Simulation summary

r²SCAN+rVV10 predicts that Cs2ZrCl6(100) covered by SrO(100) has a work of separation of 0.18 J m⁻², a shortest interatomic distance across the interface of 3.35 angstrom and an interface dipole potential step ΔV of 0.32 eV.
r²SCAN+rVV10 gives P21 HfZrO4(10-2) on Fm-3m Pt(111) (remark: an idealized interface; this method failed its lab check) an ion-relaxed inverse interfacial capacitance Ci⁻¹ of 0.7 m²/F and a relaxed-ion EOT penalty of 0.2 angstrom.
DFT-HSE06 predicts that O_i at the CoSi2(001)/Si0.5Ge0.5(001) interface (1.62·10¹⁴ at./cm²) (remark: the contact is strongly strained; an idealized interface; the same calculation in r2SCAN failed its lab check) has an E_seg (relative to bulk Si0.5Ge0.5) of -0.11 eV, an E_seg (relative to bulk CoSi2) of -1.15 eV and an E(dopant in CoSi2) − E(dopant in Si0.5Ge0.5) of 1.04 eV.
DFT-r2SCAN predicts that Hf0.5Si0.5O1.22N0.52 in contact with GaN (remark: a learned potential made the glass) has a mass density of the insulator of 6.018 g/cm^3 and an insulator ε∞ of 3.731.
r²SCAN+rVV10 predicts that Co2FeSi(110) covered by Hf5Ge3(10-10) has a work of separation of 4.01 J m⁻², a shortest interatomic distance across the interface of 2.52 angstrom and a Φ(Hf5Ge3) − Φ(Co2FeSi) of -1.23 eV.
DFT-HSE06 predicts that AgGaSe2(110) covered by CdGeAs2(110) (remark: not checked against measurements) has a VBO (CdGeAs2 − AgGaSe2) of 0.65 eV and a CBO (CdGeAs2 − AgGaSe2) of -0.29 eV.
r²SCAN+rVV10 predicts that AgScSe2(0001) covered by YPd3(100) (remark: this method failed a lab check: work of separation) has a work of separation of 1.62 J m⁻².
r²SCAN+rVV10 with HSE06 band edges gives Fd-3m La2Hf2O7(110) on Fm-3m CaF2(110) a VBO (La2Hf2O7 − CaF2) of 2.35 eV and a CBO (La2Hf2O7 − CaF2) of -1.24 eV.
r²SCAN with hybrid band edges gives amorphous Al1O0.6N0.6 on 4H-SiC (remark: a learned potential made the glass) a hole tunneling barrier of 1.218 eV.
r²SCAN with HSE06 band edges gives Pt3Fe on amorphous ZrO2 (remark: a learned potential made the glass; doubtful) a ΦBp of 2.981 eV.
r²SCAN with HSE06 band edges predicts that crystalline Pt3Ta on amorphous HfO2 (remark: a learned potential made the glass; doubtful) has a ΦBp of 3.301 eV.
r²SCAN+rVV10 predicts that Li3N(10-10) covered by NdPt2(110) has a shortest interatomic distance across the interface of 2.15 angstrom and an interface dipole potential step ΔV of 2.38 eV.
DFT-HSE06 predicts that the Ge/Si(110) heterojunction with Se on an interfacial Ge or Si site (1.59·10¹⁴ at./cm²) has a segregation energy from bulk Si of -0.16 eV, a segregation energy from bulk Ge of 0.04 eV and a partition energy ΔE_part (in Ge relative to in Si) of -0.20 eV.
HSE06 with spin–orbit coupling gives In0.0625Ga0.9375As/In0.125Al0.875As0.875P0.125 on GaAs(110) a CBO (In0.125Al0.875As0.875P0.125 − In0.0625Ga0.9375As) of 0.147 eV, a VBO (In0.0625Ga0.9375As − In0.125Al0.875As0.875P0.125) of 0.513 eV, a calculated bandgap of In0.0625Ga0.9375As of 1.203 eV and a calculated bandgap of In0.125Al0.875As0.875P0.125 of 1.863 eV.
r²SCAN+rVV10 with HSE06 band edges predicts that In2Se3-tet on HfS2 has a CBO (In2Se3-tet − HfS2) of 0.819 eV.
r²SCAN with HSE06 band edges gives NiB on AlGaAs2(001) (remark: this method failed its lab check) a ΦBn of 0.81 eV and a ΦBp of 0.93 eV.